Computed values

Crystal; Symmetry; Functional; Result
MnTi2NbO8; Cmmm, No. 65; r2SCAN+U; "size of the Ti NMR quadrupolar coupling C_Q 20.5 MHz; highest Ti NQR frequency 4.04 MHz; EFG V_zz (Nb) -8.00 ×10²¹ V/m²; (V_xx − V_yy)/V_zz at the Nb site 0.03; size of the Nb NMR quadrupolar coupling C_Q 61.9 MHz; highest Nb NQR frequency 10.3 MHz"
Sr2AlWO6; I4/mmm; r2SCAN+U; "size of the Al NMR quadrupolar coupling C_Q 1.71 MHz; highest Al NQR frequency 0.514 MHz; EFG V_zz (W) 7.59 ×10²¹ V/m²; (V_xx − V_yy)/V_zz at the W site 0.00"
LaNi2SnN; Cmcm, No. 63; r²SCAN; "size of the N NMR quadrupolar coupling C_Q 1.39 MHz; highest N NQR frequency 1.05 MHz"
RbLaBe2F8; R-3, No. 148; r²SCAN; "size of the La NMR quadrupolar coupling C_Q 1.46 MHz; highest La NQR frequency 0.312 MHz; EFG V_zz (Be) -0.44 ×10²¹ V/m²; (V_xx − V_yy)/V_zz at the Be site 0.00; size of the Be NMR quadrupolar coupling C_Q 0.566 MHz; highest Be NQR frequency 0.283 MHz"